DFT results

Task: estimate the r2SCAN meta-GGA result for Tb2Au2Zn15 (R-3m) (remark: 4f moments left out).
Answer: magnetization M 0.0 μ_B/atom

Q: What does r2SCAN meta-GGA give for silver cobalt oxide (Ag$_2$CoO$_5$) (No. 15)?
A: The maximum local moment m$_{max}$ is 0.85 μB, the magnetisation μ$_{0M}$ is 0.00 T, the magnitude of the spin polarisation of the Fermi-level density of states is 0.00 % and the energetic preference for ferromagnetism over the lowest-lying alternative ordering is -41 meV per magnetic atom.

Q: What does r²SCAN+rVV10 give for GdIBr$_2$ (No. 12)?
A: The atomic volume is 38 Å³/atom.

Task: estimate the r2SCAN meta-GGA result for TlPaO3 (Pm-3m).
Answer: atomic volume 17 Å³/atom

Task: estimate the r2SCAN meta-GGA result for triclinic silver dimolybdate.
Answer: magnetization M 0.0 μ_B/atom

Q: What does r2SCAN meta-GGA give for the (221) surface plane of Ta-Tc compound TaTc (No. 221)?
A: The E$_{surf}$ is 3.5 J m-2.

Q: What does r2SCAN meta-GGA give for the (010) surface of La17Sn6ReO36 (P1) (remark: perhaps lowered by a distortion)?
A: The E$_{surf}$ is 0.7 J m-2.

Task: estimate the r2SCAN meta-GGA result for titanium telluride (Ti$_5$Te$_8$) (No. 12).
Answer: formation energy per atom -0.9 eV atom⁻¹